Simulation summary

r2SCAN+U predicts that NaMnSi<sub>2</sub>O<sub>6</sub> (No. 15) has an rms displacement of Na along the a axis at 298 K of 0.124 Å, a Na rms displacement from equilibrium along b, ⟨u_b²⟩^(1/2), at 298 K of 0.087 Å, an rms thermal displacement of Na atoms parallel to c at 298 K of 0.111 Å, an rms displacement of Mn along the a axis at 298 K of 0.060 Å, a Mn rms displacement from equilibrium along b, ⟨u_b²⟩^(1/2), at 298 K of 0.059 Å and an rms thermal displacement of Mn atoms parallel to c at 298 K of 0.066 Å.
r2SCAN gives BiMg<sub>2</sub>IrO<sub>8</sub> (No. 65) an rms displacement of Bi along the a axis at 298 K of 0.062 Å, a Bi rms displacement from equilibrium along b, ⟨u_b²⟩^(1/2), at 298 K of 0.087 Å, an rms thermal displacement of Bi atoms parallel to c at 298 K of 0.056 Å, an rms displacement of Mg along the a axis at 298 K of 0.083 Å, a Mg rms displacement from equilibrium along b, ⟨u_b²⟩^(1/2), at 298 K of 0.075 Å and an rms thermal displacement of Mg atoms parallel to c at 298 K of 0.071 Å.
r2SCAN predicts that SrMn<sub>2</sub>AsP (No. 107) has an rms thermal displacement of P atoms parallel to c at 298 K of 0.094 Å and a P RMS displacement ⊥ c at 298 K of 0.095 Å.
r2SCAN gives GaTaO4 (C2/m) an rms displacement of O along the a axis at 298 K of 0.091 Å, an O rms displacement from equilibrium along b, ⟨u_b²⟩^(1/2), at 298 K of 0.086 Å and an rms thermal displacement of O atoms parallel to c at 298 K of 0.083 Å.
r2SCAN gives LaAuOS (No. 67) an rms displacement of O along the a axis at 298 K of 0.081 Å, an O rms displacement from equilibrium along b, ⟨u_b²⟩^(1/2), at 298 K of 0.083 Å, an rms thermal displacement of O atoms parallel to c at 298 K of 0.096 Å, an rms displacement of S along the a axis at 298 K of 0.104 Å, a S rms displacement from equilibrium along b, ⟨u_b²⟩^(1/2), at 298 K of 0.113 Å and an rms thermal displacement of S atoms parallel to c at 298 K of 0.093 Å.
r2SCAN predicts that Ba<sub>6</sub>Sc<sub>2</sub>Al<sub>4</sub>O<sub>15</sub> (No. 13) has an rms displacement of Ba along the a axis at 298 K of 0.080 Å, a Ba rms displacement from equilibrium along b, ⟨u_b²⟩^(1/2), at 298 K of 0.084 Å, an rms thermal displacement of Ba atoms parallel to c at 298 K of 0.086 Å, an rms displacement of Sc along the a axis at 298 K of 0.104 Å, a Sc rms displacement from equilibrium along b, ⟨u_b²⟩^(1/2), at 298 K of 0.060 Å and an rms thermal displacement of Sc atoms parallel to c at 298 K of 0.063 Å.
r2SCAN predicts that LaMg<sub>2</sub>Pd (No. 63) has an rms displacement of La along the a axis at 298 K of 0.109 Å, a La rms displacement from equilibrium along b, ⟨u_b²⟩^(1/2), at 298 K of 0.095 Å, an rms thermal displacement of La atoms parallel to c at 298 K of 0.112 Å, an rms displacement of Mg along the a axis at 298 K of 0.107 Å, a Mg rms displacement from equilibrium along b, ⟨u_b²⟩^(1/2), at 298 K of 0.109 Å and an rms thermal displacement of Mg atoms parallel to c at 298 K of 0.103 Å.
r2SCAN predicts that EuCuSeF (No. 129) has an rms thermal displacement of Eu atoms parallel to c at 298 K of 0.102 Å, a Eu RMS displacement ⊥ c at 298 K of 0.090 Å, an rms thermal displacement of Cu atoms parallel to c at 298 K of 0.131 Å, a Cu RMS displacement ⊥ c at 298 K of 0.166 Å, an rms thermal displacement of Se atoms parallel to c at 298 K of 0.109 Å and a Se RMS displacement ⊥ c at 298 K of 0.101 Å.